Calculated properties

We ran r2SCAN + SOC on monoclinic Ge5Te4Se (space group C2/m, monoclinic) (remark: The undoped crystal's own electrons and holes change the coefficient by 10 μV/K or more up to 10¹⁸ per cm³ at 300 K, up to 10¹⁹ at 600 K and up to 10²⁰ at 900 K, and the second set's often at heavier doping and lower temperature too. Those values hang on the gap, and on giving electrons and holes the same relaxation time. r2SCAN usually makes a gap too narrow. HSE06 gives these bands a gap of 0.28 eV) and found that its thermopower S (undoped, best-conducting direction, 300 K) is 125 μV K⁻¹, its thermopower S (undoped, best-conducting direction, 600 K) is 105 μV K⁻¹, its thermopower S (undoped, best-conducting direction, 900 K) is 74 μV K⁻¹, its intrinsic S at T = 300 K along the principal axis with the second-largest σ is 91 μV K⁻¹, its intrinsic S at T = 600 K along the principal axis with the second-largest σ is 49 μV K⁻¹ and its intrinsic S at T = 900 K along the principal axis with the second-largest σ is 53 μV K⁻¹. When antimonselite (antimony triselenide) is calculated with r2SCAN + SOC (remark: The undoped crystal's own electrons and holes change the coefficient by 10 μV/K or more up to 10¹⁸ per cm³ at 900 K, and the second set's often at heavier doping and lower temperature too. Those values hang on the gap, and on giving electrons and holes the same relaxation time. r2SCAN usually makes a gap too narrow. HSE06 gives these bands a gap of 1.31 eV), the intrinsic Seebeck coefficient at 600 K is -411 μV K⁻¹ and the intrinsic Seebeck coefficient at 900 K is -299 μV K⁻¹. When monoclinic BaAuScSe3 (space group P2_1/m, monoclinic) is calculated with HSE06 + SOC, the thermopower S (undoped, best-conducting direction, 600 K) is 148 μV K⁻¹, the thermopower S (undoped, best-conducting direction, 900 K) is 83 μV K⁻¹, the intrinsic S at T = 600 K along the principal axis with the second-largest σ is -566 μV K⁻¹, the intrinsic S at T = 900 K along the principal axis with the second-largest σ is -450 μV K⁻¹, the thermoelectric power of the undoped crystal along its least conducting principal axis at 600 K is 553 μV K⁻¹ and the thermoelectric power of the undoped crystal along its least conducting principal axis at 900 K is 344 μV K⁻¹. We ran HSE06 + SOC on orthorhombic Hg2ZnS3 (space group Cmc2_1, orthorhombic) and found that its Sa (undoped, 900 K) is -499 μV K⁻¹, its Sb (undoped, 900 K) is -501 μV K⁻¹ and its thermopower S (undoped, c direction, 900 K) is -556 μV K⁻¹.